Simulation summary

[rev-vdW-DF2] CHCCHCHC adsorbate on Ru(10-11): q_ads (Bader) = -1.10 e, ΔΦ upon adsorption (1 adsorbate per 0.93 nm²) = -0.64 eV, upper end of the adsorbate's harmonic vibrational spectrum = 3056 1/cm
[r²SCAN+rVV10] SiH3(NiPr2)/α-cristobalite SiO2(101) with 4.9 Si–CH3 nm⁻², adsorbed without dissociation, 0.61/nm²: adsorbate net charge from Bader analysis = 0.01 e, vacuum level shift ΔE_vac due to adsorption = -0.17 eV